Calculated properties

crystal  system  method  result
TS1 for aqueous acid hydrolysis of the Si-N bond in the silicon nitride cluster Si(OH)3-NHSiH3 with H3O⁺  2 further explicit waters, etchant at 1 mol/L, associative path; at this point: Si-O forms  B3LYP-D4/C-PCM  internuclear distance of the scissile Si–N bond to the leaving group 1.839 angstrom; magnitude of the imaginary wavenumber 67 cm^-1; length of the forming Si–O bond 2.821 angstrom; bond angle between the attacking and departing groups 172 deg
third intermediate in the aqueous cleavage of the Si-N bond of Si(NH2)2(OH)-NHSiH3 (a cluster model of silicon nitride) by water  4 further explicit waters, in pure water, associative path; at this point: adduct  B3LYP-D4/C-PCM  internuclear distance of the scissile Si–N bond to the leaving group 2.055 angstrom
TS2 of Si-N scission by HF(aq) (silicon nitride modeled as the cluster SiF3-NHSiF3)  3 further explicit waters, etchant at 1 mol/L, associative path; at this point: Si-O forms  B3LYP-D4/C-PCM  internuclear distance of the scissile Si–N bond to the leaving group 1.752 angstrom; magnitude of the imaginary wavenumber 71 cm^-1; length of the forming Si–O bond 2.778 angstrom; bond angle between the attacking and departing groups 78 deg
first transition state in the aqueous cleavage of the Si-N bond of SiCl(OH)2-NHSiH3 (a cluster model of nitride with leftover Cl) by F⁻ with NH4⁺  3 further explicit waters, etchant at 1 mol/L, its parts already together, associative path; at this point: Si-F forms  B3LYP-D4/C-PCM  internuclear distance of the scissile Si–N bond to the leaving group 1.705 angstrom; magnitude of the imaginary wavenumber 126 cm^-1; length of the forming Si–F bond 2.399 angstrom; bond angle between the attacking and departing groups 79 deg
intermediate formed in water when H3PO4 cleaves the Si-N bond of Si(OH)3-NH2 (cluster model of Si3N4)  no further explicit waters, etchant at 1 mol/L, associative path; at this point: adduct  B3LYP-D4/C-PCM  internuclear distance of the scissile Si–N bond to the leaving group 1.956 angstrom
fourth intermediate in the aqueous cleavage of the Si-N bond of SiF3-N(SiH3)2 (a cluster model of silicon nitride) by H3PO4  2 further explicit waters, etchant at 1 mol/L, associative path; at this point: adduct  B3LYP-D4/C-PCM  internuclear distance of the scissile Si–N bond to the leaving group 1.996 angstrom
the second intermediate in the aqueous cleavage of the Si-N bond of Si(OH)3-NH2 (a cluster model of silicon nitride) by OH⁻  2 further explicit waters, etchant at 1 mol/L, associative path; at this point: adduct  B3LYP-D4/C-PCM  internuclear distance of the scissile Si–N bond to the leaving group 2.021 angstrom
SiF3-NHSiH3 cluster model of silicon nitride at the third transition state of Si–N cleavage by HF(aq)  4 further explicit waters, etchant at 1 mol/L, associative path; at this point: Si-O forms  B3LYP-D4/C-PCM  internuclear distance of the scissile Si–N bond to the leaving group 1.925 angstrom; magnitude of the imaginary wavenumber 81 cm^-1; length of the forming Si–O bond 3.116 angstrom; bond angle between the attacking and departing groups 94 deg
the third intermediate in the aqueous cleavage of the Si-N bond of SiF3-NHSiF3 (a cluster model of silicon nitride) by water  3 further explicit waters, in pure water, associative path; at this point: adduct  B3LYP-D4/C-PCM  internuclear distance of the scissile Si–N bond to the leaving group 2.039 angstrom; new-bond length d(Si–O) 1.638 angstrom; new bond–leaving group bond angle 84 deg
sixth transition state in the aqueous cleavage of the Si-N bond of SiF2-NH in the ring SiF2NH(SiH2NH) (a cluster model of silicon nitride) by water (helped by H3PO4)  3 further explicit waters, etchant at 1 mol/L, associative path; at this point: Si-N breaks  B3LYP-D4/C-PCM  internuclear distance of the scissile Si–N bond to the leaving group 2.436 angstrom; magnitude of the imaginary wavenumber 136 cm^-1
first intermediate in the H3PO4-assisted hydrolysis of the Si-N bond of the silicon nitride cluster model SiF3-NHSiF3 in aqueous solution  3 further explicit waters, etchant at 1 mol/L, associative path; at this point: adduct  B3LYP-D4/C-PCM  internuclear distance of the scissile Si–N bond to the leaving group 1.730 angstrom; new-bond length d(Si–O) 1.710 angstrom; new bond–leaving group bond angle 124 deg
second intermediate in the aqueous cleavage of the Si-N bond of Si(OH)2F-NHSiH3 (a cluster model of silicon nitride) by HF2⁻ with NH4⁺  3 further explicit waters, etchant at 1 mol/L, its parts already together, associative path; at this point: adduct  B3LYP-D4/C-PCM  internuclear distance of the scissile Si–N bond to the leaving group 1.971 angstrom
second intermediate in the aqueous cleavage of the Si-N bond of Si(NHSiH3)(NH2)2-NH2 (a cluster model of silicon nitride) by two HF  3 further explicit waters, etchant at 1 mol/L, its parts already together, associative path; at this point: adduct  B3LYP-D4/C-PCM  internuclear distance of the scissile Si–N bond to the leaving group 1.761 angstrom; new-bond length d(Si–F) 1.725 angstrom; new bond–leaving group bond angle 91 deg
third transition state in the aqueous cleavage of the Si-N bond of Si(OSiH3)3-NHSiH3 (a cluster model of silicon oxynitride) by F⁻ with NH4⁺  3 further explicit waters, etchant at 1 mol/L, its parts already together, associative path; at this point: Si-N breaks  B3LYP-D4/C-PCM  internuclear distance of the scissile Si–N bond to the leaving group 2.518 angstrom; magnitude of the imaginary wavenumber 149 cm^-1
first transition state for Si-N bond cleavage in the silicon nitride cluster model Si(NH2)2(OH)-NHSiH3 by HF in water  4 further explicit waters, etchant at 1 mol/L, associative path; at this point: Si-F forms  B3LYP-D4/C-PCM  internuclear distance of the scissile Si–N bond to the leaving group 1.702 angstrom; magnitude of the imaginary wavenumber 113 cm^-1; length of the forming Si–F bond 2.425 angstrom; bond angle between the attacking and departing groups 79 deg
the third transition state in the aqueous cleavage of the Si-N bond of Si(NH2)2(OH)-NH2 (a cluster model of silicon nitride) by HF with HCl  3 further explicit waters, etchant at 1 mol/L, its parts already together, associative path; at this point: 2 H transfers  B3LYP-D4/C-PCM  internuclear distance of the scissile Si–N bond to the leaving group 1.959 angstrom; magnitude of the imaginary wavenumber 597 cm^-1
the second transition state in the aqueous cleavage of the Si-N bond of Si(NH2)2(OH)-N(SiH3)2 (a cluster model of silicon nitride) by HF with H3PO4  3 further explicit waters, etchant at 1 mol/L, its parts already together, associative path; at this point: 2 H transfers  B3LYP-D4/C-PCM  internuclear distance of the scissile Si–N bond to the leaving group 1.744 angstrom; magnitude of the imaginary wavenumber 906 cm^-1
Int-1 in the hydrolytic cleavage of the Si-N bond of the silicon nitride model SiF3-N(SiH3)2 by water in solution  1 further explicit water, in pure water, associative path; at this point: adduct  B3LYP-D4/C-PCM  internuclear distance of the scissile Si–N bond to the leaving group 1.728 angstrom; new-bond length d(Si–O) 1.755 angstrom; new bond–leaving group bond angle 123 deg
second transition state (TS2) of H3O⁺-assisted hydrolytic cleavage of the Si–N bond in the Si3N4 cluster model Si(NH2)3–NH2 in water  2 further explicit waters, etchant at 1 mol/L, associative path; at this point: 3 H transfers  B3LYP-D4/C-PCM  internuclear distance of the scissile Si–N bond to the leaving group 1.788 angstrom; magnitude of the imaginary wavenumber 601 cm^-1
first transition state in the aqueous cleavage of the Si-N bond of SiF2-NH in the ring SiF2NH(SiH2NH)3 (a cluster model of silicon nitride) by HF  3 further explicit waters, etchant at 1 mol/L, associative path; at this point: Si-F forms and H transfer  B3LYP-D4/C-PCM  internuclear distance of the scissile Si–N bond to the leaving group 1.703 angstrom; magnitude of the imaginary wavenumber 179 cm^-1; length of the forming Si–F bond 2.385 angstrom; bond angle between the attacking and departing groups 82 deg
product complex formed when Al(N(CH3)2)3 is silylated by Si2H6 in the gas phase to Al(N(CH3)2)2(SiH3) and SiH3N(CH3)2  singlet  ωB97X-D3(BJ)  Si–N distance (bond formed in the reaction) 1.85 angstrom; Mayer bond order of the new Si–N bond made by the reaction 0.78
first transition state in the aqueous cleavage of the Si-N bond of SiF2-NH in the ring SiF2NH(SiH2NH) (a cluster model of silicon nitride) by HF2⁻  3 further explicit waters, etchant at 1 mol/L, associative path; at this point: Si-F forms  B3LYP-D4/C-PCM  internuclear distance of the scissile Si–N bond to the leaving group 1.719 angstrom; magnitude of the imaginary wavenumber 47 cm^-1; length of the forming Si–F bond 2.558 angstrom; bond angle between the attacking and departing groups 167 deg
the second intermediate in the aqueous cleavage of the Si-N bond of Si(NH2)3-N(CH3)SiH3 (a cluster model of SiCN) by water  3 further explicit waters, in pure water, associative path; at this point: adduct  B3LYP-D4/C-PCM  internuclear distance of the scissile Si–N bond to the leaving group 1.755 angstrom; new bond–leaving group bond angle 114 deg
fifth intermediate in the aqueous cleavage of the Si-N bond of Si(NHSiH3)(NH2)2-NH2 (a cluster model of silicon nitride) by two HF  3 further explicit waters, etchant at 1 mol/L, its parts already together, associative path; at this point: adduct  B3LYP-D4/C-PCM  internuclear distance of the scissile Si–N bond to the leaving group 1.985 angstrom
third saddle point along the aqueous acidic hydrolysis path of the Si-N bond of Si(OH)3-NHSi(NH2)3 (cluster model for silicon nitride) with H3O⁺  3 further explicit waters, etchant at 1 mol/L, associative path; at this point: Si-N breaks  B3LYP-D4/C-PCM  internuclear distance of the scissile Si–N bond to the leaving group 2.366 angstrom; magnitude of the imaginary wavenumber 158 cm^-1
first intermediate in the aqueous cleavage of the Si-N bond of Si(NH2)2-NH in the ring Si(NH2)2NH(SiH2NH)3 (a cluster model of silicon nitride) by HF2⁻  3 further explicit waters, etchant at 1 mol/L, associative path; at this point: adduct  B3LYP-D4/C-PCM  internuclear distance of the scissile Si–N bond to the leaving group 1.756 angstrom; new-bond length d(Si–F) 1.757 angstrom; new bond–leaving group bond angle 89 deg
TS1 for aqueous acid hydrolysis of the Si-N bond in the silicon nitride cluster SiF3-NHSiH3 with H3O⁺  6 further explicit waters, etchant at 1 mol/L, associative path; at this point: Si-O forms  B3LYP-D4/C-PCM  internuclear distance of the scissile Si–N bond to the leaving group 1.680 angstrom; magnitude of the imaginary wavenumber 137 cm^-1; length of the forming Si–O bond 2.305 angstrom; bond angle between the attacking and departing groups 84 deg
2nd intermediate in Si-N cleavage with OH⁻(aq) as the etching species and the SiF3-NHSi(CH3)3 cluster standing in for SiCN  3 further explicit waters, etchant at 1 mol/L, associative path; at this point: adduct  B3LYP-D4/C-PCM  internuclear distance of the scissile Si–N bond to the leaving group 1.941 angstrom; new-bond length d(Si–O) 1.627 angstrom; new bond–leaving group bond angle 95 deg
IM2 in aqueous F⁻ attack cleaving the Si–N bond of the silicon nitride model cluster SiF3–NHSiF3  3 further explicit waters, etchant at 1 mol/L, associative path; at this point: adduct  B3LYP-D4/C-PCM  internuclear distance of the scissile Si–N bond to the leaving group 1.804 angstrom; new-bond length d(Si–O) 1.963 angstrom; new bond–leaving group bond angle 88 deg
second transition state in the aqueous cleavage of the Si-N bond of Si(OH)3-NHSi(OH)3 (a silicon nitride cluster model) by HF with H3PO4  3 further explicit waters, etchant at 1 mol/L, its parts already together, associative path; at this point: Si-N breaks  B3LYP-D4/C-PCM  internuclear distance of the scissile Si–N bond to the leaving group 2.410 angstrom; magnitude of the imaginary wavenumber 149 cm^-1